First-principles data

LiZn2AlS4 (I-4) | r²SCANh | net moment 0.00 μB per atom